DFT results

1. NaSrScBr6 (sodium strontium scandium bromide) (space group P-31c), temperature: 300: DFT-r2SCAN c-axis κ_lat at room temperature from first-principles Boltzmann transport (r²SCAN) 0.68 W m⁻¹ K⁻¹
2. Ta2SiTe4 (space group P-1), temperature: 300: r2SCAN+rVV10 c-axis κ_lat at room temperature from first-principles Boltzmann transport (r²SCAN) 18.39 W m⁻¹ K⁻¹